Mn₄AuC₂As in P6̄m2, #187, (112̄0) slab, 5.9 Å film
functional: HSE12s
net magnetic moment μ: 1.9 μB/atom

Ti₄MoN₄ in I4/m, #87, (101) slab, 10.7 Å film
functional: HISS
D(E) averaged from about 0.2 eV below to about 0.2 eV above EF: 0.320 states/eV per atom

ZrS₂Br₂, Cl substitutional on Br in a sheet, 3.57% Cl
functional: DFT (r2SCAN)
remark: doubtful: the result may have an error that comes from the set-up or the analysis
ionisation energy: 6.4 eV

Sb₆S₂Te₇ in P1̄, #2
functional: HSE06+D3(BJ)
calculated energy of the lowest unoccupied state relative to the highest occupied state: 0.129 eV

SrPdP in P213, (001) surface, 6.4 Å film
functional: r2SCAN+SOC
work function Φ: 3.7 eV

CaZn₂Al₂ in P4/nmm, #129, (110) slab, 8.3 Å film
functional: hybrid DFT (HSE06)
work function Φ: 3.9 eV

FrCuF₃ in I4/mcm, #140
functional: vdW-DF2
compression modulus: 31 GPa

hexagonal YH₃O₃, (0001) slab, 7.0 Å film
functional: HSE12s
calculated smallest direct gap: 5.824 eV

BaPd2Ge in P63/mmc, (11-20) surface, 8.8 Å film
functional: DFT (PBEsol)
work function Φ: 3.3 eV

ordered Zr₀.₅Ti₀.₅TaSi₄ in Pmm2, #25, Nb substitutional on Ta (site 2 of 2), 1 in 8
functional: DFT (r2SCAN)
lattice parameter a: 3.571 Å
cell parameter along the b axis: 3.596 Å
unit cell dimension c: 14.14 Å
average nearest-neighbor distance at the 10-coordinate dopant site: 2.717 Å
relative variation of the volume per atom: 0.068 %

CdHg2Zn3Te6 in Pm
functional: r2SCAN0
calculated widest gap in the density of states around EF: 1.984 eV
calculated energy of the lowest unoccupied state relative to the highest occupied state: 1.984 eV

Hf2CoNi3Si4 in P-4m2
functional: PET-OMat-S (machine-learned potential)
Hill shear modulus: 73.98 GPa
VRH Young's modulus: 194.7 GPa
C11: 243.9 GPa
C12: 120.5 GPa
C13: 151.7 GPa
C33: 260.4 GPa

GaAl₅P₂As₄ in P3m1, #156, neutral Ga-on-Al antisite defect (site 4 of 5), 48-atom cell, from the pure elements
functional: DFT (PBEsol)
energy of formation: 0.3 eV

rock-salt TiC in Fm3̄m, #225
functional: rev-vdW-DF2
D(E) averaged from about 0.4 eV below to about 0.4 eV above EF: 0.159 states/eV per atom

RbAuZnS₂ in Cmme, #67, neutral missing Rb atom, 30-atom cell
functional: hybrid DFT (HSE06)
calculated widest gap in the density of states around EF: 2.856 eV
calculated energy of the lowest unoccupied state relative to the highest occupied state: 0.000 eV

YNiAu in P2₁/c, #14
functional: hybrid DFT (HSE06)
calculated electronic band gap: 0.0 eV

Bi₃InTe₆ in Cm, #8, Ge substitutional on Bi (site 3 of 3), 1 in 9
functional: MS0
calculated energy of the lowest unoccupied state relative to the highest occupied state: 0.000 eV

ordered Mg₁.₇₅Cd₀.₂₅GeO₄ in C222₁, #20, middle pair
functional: PET-OMAD-S (machine-learned potential)
pair association energy (negative favors association): -0.145 eV

Cs₂Ge₃Te₅ in C2/m, #12, Sr substitutional on Cs, 1 in 6
functional: hybrid DFT (HSE06)
calculated energy of the lowest unoccupied state relative to the highest occupied state: 0.000 eV

Mg₂Zr₄In₉Pb in Cm, #8, middle pair
functional: PET-OMAD-S (machine-learned potential)
pair association energy (negative favors association): -0.028 eV

RhPt₃ in I4/mmm, #139, (100) slab, 9.7 Å film
functional: MACE-MPA-0 (machine-learned potential)
surface energy per unit area: 2.1 J m-2

LaCuO2 in P63/mmc, Co substituting for Cu, 1 in 8
functional: DD-RSH-CAM
calculated widest gap in the density of states around EF: 2.754 eV
calculated energy of the lowest unoccupied state relative to the highest occupied state: 2.754 eV
cell spin magnetic moment: 2 μ_B
maximum spin magnetic moment on a single atom: 2.280 μ_B

Ba₅Sb₄ in Cmce, #64
functional: sX-LDA
calculated electronic band gap: 0.5 eV

Ba₂TiFeO₆ in Fm3̄m, #225, neutral missing Ti atom, 40-atom cell, from the pure elements
functional: r2SCAN+rVV10
energy of formation: 11.4 eV